With DFT-r2SCAN, we obtain for La2OSe2 (space group Cmcm) an onset of strong absorption (10 per μm) of 2.934 eV, a reflectance at 589 nm of 23.16 %, a refractive index at 589 nm of 2.856, an extinction coefficient at 589 nm of 0.005, a refractive index at 193 nm of 2.107 and an extinction coefficient at 193 nm of 1.914. Calculations on the (11-20) surface plane of Tl3AsSe3 (space group R3m) (4.9 Å film) with HSE06@PBE yield an ionization energy of 4.90 eV. With PET-MAD-S 1.6 (machine-learned potential), we obtain for Hf2Zn2Ga (space group Cmmm) a bulk modulus of 113 GPa. Calculations on Mg substituting for Zn in ZnIn7 (space group Fm-3m) (1 in 4) with DFT-HSE06 yield a substitution energy of -0.59 eV.